Computed values

Task: estimate the WC result for Y₂CuAu [Fm-3m, #225] (remark: doubtful: it includes the strain energy of another functional's geometry).
Answer: formation energy referenced to the Pm-3m phases of YCu and YAu 1.089 meV atom⁻¹